At the rev-vdW-DF2 level, Sn₃WTe₂S₂Se₄ in No. 6 (on the lattice of Mo3WTe2S2Se4) shows an electronic density of states near the Fermi level (within about 0.4 eV) of 0.419 states/eV per atom.
According to DFT-r2SCAN, NbCu₆Al₅ in No. 65 has an electronic density of states near the Fermi level (within about 0.4 eV) of 0.360 states/eV per atom.
According to DFT-r2SCAN, InGaB₂Sb₄ in No. 1 has an electronic density of states near the Fermi level (within about 0.4 eV) of 0.069 states/eV per atom.
At the GAM level, MnRh₃O₈ in No. 166 (remark: doubtful) shows an electronic density of states near the Fermi level (within about 0.4 eV) of 0.654 states/eV per atom, a spin polarisation in the vicinity of the Fermi level of 36.65 % and a highest spin magnetic moment among all atomic sites of 3.147 μ_B.
At the optPBE-vdW level, Fe2Ni9As in P4/mmm (at 2.5 GPa) shows an electronic density of states near the Fermi level (within about 0.4 eV) of 0.945 states/eV per atom, a spin polarisation in the vicinity of the Fermi level of -47.96 % and a highest spin magnetic moment among all atomic sites of 2.901 μ_B.
At the DFT (LDA) level, AgPdAu2In in P3m1 shows an electronic density of states near the Fermi level (within about 0.4 eV) of 0.329 states/eV per atom.
According to HSE12s+SOC, Sc₆Bi₂SbTe₃ in No. 12 (-4.5% biaxial strain in the (001) plane, other dimensions held) has an electronic density of states near the Fermi level (within about 0.4 eV) of 0.408 states/eV per atom.
At the DFT-PBEsol level, Mn₃FeCo₄ in No. 139 (remark: doubtful) shows an electronic density of states near the Fermi level (within about 0.4 eV) of 1.004 states/eV per atom, a shear modulus (VRH average) of 155.4 GPa, a Hill Young's modulus E_H of 377.1 GPa, an ω_max(Γ) of the simulation cell of 297.8 cm^-1, a highest spin magnetic moment among all atomic sites of 2.241 μ_B and an isotropic Poisson ratio (VRH) of 0.213.
At the rev-vdW-DF2 level, Os₃O₆Br₅Cl in No. 42 (-1% uniaxial strain along [100]) shows an electronic density of states near the Fermi level (within about 0.4 eV) of 0.682 states/eV per atom, an elastic strain energy of 0.785 meV atom⁻¹ and a stress along the uniaxial loading direction (positive for tension) of -1.157 GPa.
According to DFT-r2SCAN, Ni₆Au₂Sn₄BiSb in No. 1 has an electronic density of states near the Fermi level (within about 0.4 eV) of 0.476 states/eV per atom.
According to r2SCAN+rVV10, FePdSe₄ in No. 14 has an electronic density of states near the Fermi level (within about 0.4 eV) of 0.621 states/eV per atom.
At the DFT-PBEsol level, HfTi₂Si₃ in No. 2 shows an electronic density of states near the Fermi level (within about 0.4 eV) of 0.418 states/eV per atom and an energy difference ΔE with respect to the C2 ordered configuration of -2.203 meV atom⁻¹.
At the HSE06+D3(BJ) level, W₂Re₂S₅Te₃ in No. 156 (-1% biaxial strain in the (0001) plane) shows an electronic density of states near the Fermi level (within about 0.4 eV) of 0.268 states/eV per atom.
According to DFT-PBEsol, CoAg6Al in P4/mmm has an electronic density of states near the Fermi level (within about 0.4 eV) of 0.596 states/eV per atom and a highest spin magnetic moment among all atomic sites of 1.665 μ_B.
According to optB88-vdW, Ta₃WTi₂C₆ in No. 164 has an electronic density of states near the Fermi level (within about 0.4 eV) of 0.333 states/eV per atom.
At the DFT-HSE06 level, CoAuCu₄Sn₆ in No. 164 shows an electronic density of states near the Fermi level (within about 0.4 eV) of 0.314 states/eV per atom.
According to r2SCAN+D3(BJ), Nb2Sn3Ge in Fdd2 (+1.2% uniaxial strain along [001]) has an electronic density of states near the Fermi level (within about 0.4 eV) of 0.491 states/eV per atom.
At the LDA+U level, CoGeO3 in R32 (no spin) shows an electronic density of states near the Fermi level (within about 0.4 eV) of 0.725 states/eV per atom.
At the BEEF-vdW level, MnCo₃Ga₂ in No. 164 (+2.4% uniaxial strain along [1-100]) shows an electronic density of states near the Fermi level (within about 0.4 eV) of 0.659 states/eV per atom, a spin polarisation in the vicinity of the Fermi level of 28.84 % and a highest spin magnetic moment among all atomic sites of 2.977 μ_B.
According to DFT-r2SCAN, V3SnO8 in P2 (+1.5% biaxial strain in the (100) plane) has an electronic density of states near the Fermi level (within about 0.4 eV) of 0.282 states/eV per atom, a spin polarisation in the vicinity of the Fermi level of 99.75 %, a highest spin magnetic moment among all atomic sites of 1.198 μ_B, an elastic strain energy of 4.360 meV atom⁻¹ and a mean biaxial stress (tension positive) of 4.708 GPa.
According to DFT-PBEsol, In2Ge2Te7 in C2/m has an electronic density of states near the Fermi level (within about 0.4 eV) of 0.245 states/eV per atom.
According to r2SCAN+D3(BJ)-ATM, Pd₈Sn₃ in No. 12 (+4.5% uniaxial strain along [100]) (remark: doubtful: the average over energy may be far from the value at the Fermi level itself, and can even change the other way) has an electronic density of states near the Fermi level (within about 0.4 eV) of 0.423 states/eV per atom.
According to v2-sregTM, In₄SiS₃ in No. 47 has an electronic density of states near the Fermi level (within about 0.4 eV) of 0.295 states/eV per atom.
At the HSE03 level, SrCa₃MgIn₃ in No. 160 (R3m order with 25% unlike pairs) shows an electronic density of states near the Fermi level (within about 0.4 eV) of 0.456 states/eV per atom.